DFT results

r²SCAN gives Ag substituting for Cu at the Σ5 (210)[001] symmetric tilt grain boundary in fcc Cu (one Ag atom per 0.14 nm² of boundary, pulled along its normal at 0 K with the lateral lattice held, 30-site bicrystal 3.6 Å across at its narrowest with boundaries 12 Å apart) an average lateral stress at the peak of the normal stress, tension taken as positive of 10.3 GPa and a shear stress τ on the boundary plane at maximum σ<sub>n</sub> of 0.0 GPa.